Calculated properties

PbSnTe2 (space group R-3m) by r²SCAN+rVV10 and r²SCAN => mean longitudinal polar phonon 15 meV
ZnTe, n-type conduction by r²SCAN + spin-orbit coupling => highest power factor over relaxation time (300 K) 11 ×10¹⁰ W/(m K² s), highest power factor over relaxation time (600 K) 41 ×10¹⁰ W/(m K² s), highest power factor over relaxation time (900 K) 88 ×10¹⁰ W/(m K² s)